First-principles data

formula, symmetry, case, method, remark, result
AlN (aluminum nitride), -, "Ga(Al)-V(N) complex, M_tot = 0 μ_B at q = +1, M_tot = 1 μ_B at q = 0", hybrid DFT (HSE06), such energies were too low in their lab check, vertical emission energy if radiative (electron capture at charge +1) 0.67 eV; vertical photoionization energy (electron release from charge 0) 2.39 eV; vertical emission energy if radiative (hole capture at charge 0) 3.20 eV; vertical photoionization energy (hole release from charge +1) 4.92 eV
C, Fd-3m, "Li on C's site, net spin 1 μB at charge -2 and 0 μB at charge -3", HISS, an unsure charge correction; such values missed their lab check, vertical emission energy if radiative (electron capture at charge -2) 1.12 eV; vertical photoionization energy (electron release from charge -3) 1.50 eV; vertical emission energy if radiative (hole capture at charge -3) 4.52 eV; vertical photoionization energy (hole release from charge -2) 4.90 eV
β-gallium oxide, C2/m, "N(O)-V(Ga) complex, mean bond lengths 1.84 Å to the 4 O neighbours of the Ga site and 1.87 Å to the 3 Ga neighbours of the O site, net magnetization 0 μB at charge +2 and 1 μB at charge +1", DFT (r2SCAN), one charge is never the lowest (negative U); the same atoms are lower as another defect; it has rearranged away from the named sites; the host also self-traps holes; such energies were too low in their lab check, vertical emission energy if radiative (hole capture at charge +1) 0.24 eV
4H-silicon carbide, -, "P(C)-Cᵢ complex, at the k site of the C sublattice, magnetization 0 μB (charge state +3) and 1 μB (charge state +2), metastable geometry in charge state +3", HISS, it has rearranged away from the named sites; the pair isn't bound at some charges; such values missed their lab check, vertical emission energy if radiative (electron capture at charge +3) 2.21 eV; vertical photoionization energy (hole release from charge +3) 1.47 eV
alpha-quartz SiO2, P3221, "Zr on Si's site next to a vacancy of Si, net spin 1 μB at charge -1 and 0 μB at charge -2", DFT (r2SCAN), the same atoms are lower as another defect; it has rearranged away from the named sites; such energies were too low in their lab check, vertical emission energy if radiative (electron capture at charge -1) 1.51 eV; vertical photoionization energy (electron release from charge -2) 4.54 eV; vertical emission energy if radiative (hole capture at charge -2) 2.07 eV; vertical photoionization energy (hole release from charge -1) 5.10 eV
GaP (gallium phosphide), -, "point defect Sn(P), M_tot = 2 μ_B at q = +1, M_tot = 1 μ_B at q = 0", HISS, the spin is unsure; such values missed their lab check, vertical emission energy if radiative (electron capture at charge +1) 1.93 eV; vertical photoionization energy (electron release from charge 0) 2.45 eV; vertical emission energy if radiative (hole capture at charge 0) 0.09 eV; vertical photoionization energy (hole release from charge +1) 0.61 eV
monoclinic HfO2, P21/c, "Sn on Hf's site next to interstitial Li, net spin 1 μB at charge 0 and 0 μB at charge -1, in a metastable form at charge 0", DD-r²SCAN, one charge is never the lowest (negative U); the host also self-traps holes; such values missed their lab check, vertical emission energy if radiative (hole capture at charge -1) 3.32 eV; vertical photoionization energy (hole release from charge 0) 5.75 eV
α-alumina, -, "point defect Mg(Al), M_tot = 2 μ_B at q = +1, M_tot = 1 μ_B at q = 0", hybrid DFT (HSE06), such energies were too low in their lab check, vertical emission energy if radiative (electron capture at charge +1) 6.32 eV; vertical photoionization energy (hole release from charge +1) 1.80 eV
Si₂N₂O (disilicon dinitride oxide), Cmc2₁, "point defect Co(Si), M_tot = 6 μ_B at q = +1, M_tot = 5 μ_B at q = 0", hybrid DFT (HSE06), such energies were too low in their lab check, vertical emission energy if radiative (electron capture at charge +1) 5.68 eV; vertical photoionization energy (hole release from charge +1) 0.92 eV
HfZrO4, Pc, "interstitial N, net spin 1 μB at charge 0 and 0 μB at charge -1", hybrid DFT (HSE06), such energies were too low in their lab check, vertical emission energy if radiative (electron capture at charge 0) 1.28 eV; vertical photoionization energy (electron release from charge -1) 4.70 eV
rutile SnO2, P42/mnm, "Fe on Sn's site, net spin 3 μB at charge +1 and 4 μB at charge 0", HISS, a lower electronic state was found; such values missed their lab check, vertical emission energy if radiative (electron capture at charge +1) 2.32 eV; vertical photoionization energy (hole release from charge +1) 1.74 eV
wurtzite GaN, P63mc, "Be on Ga's site next to Mg on Ga's site, net spin 1 μB at charge +1 and 0 μB at charge 0", HISS, one charge is never the lowest (negative U); the spin is unsure; such values missed their lab check, vertical emission energy if radiative (electron capture at charge +1) 1.94 eV; vertical photoionization energy (hole release from charge +1) 2.12 eV
diamond cubic Si, Fd-3m, "Ge on Si's site next to Se on Si's site, net spin 0 μB at charge +2 and 1 μB at charge +1", DFT (r2SCAN), such energies were too low in their lab check, vertical emission energy if radiative (electron capture at charge +2) 0.51 eV; vertical photoionization energy (electron release from charge +1) 0.56 eV; vertical emission energy if radiative (hole capture at charge +1) 0.21 eV; vertical photoionization energy (hole release from charge +2) 0.26 eV
rutile titanium dioxide, -, "point defect Rh(Ti), M_tot = 3 μ_B at q = +2, M_tot = 2 μ_B at q = +1", HISS, depends on the cell's size; such values missed their lab check, vertical emission energy if radiative (electron capture at charge +2) 2.60 eV
Ge (germanium), -, "C(Ge)-S(Ge) complex, M_tot = 1 μ_B at q = +1, M_tot = 0 μ_B at q = 0", hybrid DFT (HSE06), such energies were too low in their lab check, vertical emission energy if radiative (electron capture at charge +1) 0.43 eV; vertical photoionization energy (electron release from charge 0) 0.65 eV; vertical emission energy if radiative (hole capture at charge 0) 0.15 eV; vertical photoionization energy (hole release from charge +1) 0.36 eV
ZrSiO₄ (zirconium silicate), I4₁/amd, "point defect Hᵢ, M_tot = 0 μ_B at q = +1, M_tot = 1 μ_B at q = 0", HISS, one charge is never the lowest (negative U); such values missed their lab check, vertical emission energy if radiative (electron capture at charge +1) 0.08 eV; vertical photoionization energy (electron release from charge 0) 2.03 eV; vertical emission energy if radiative (hole capture at charge 0) 5.39 eV; vertical photoionization energy (hole release from charge +1) 7.34 eV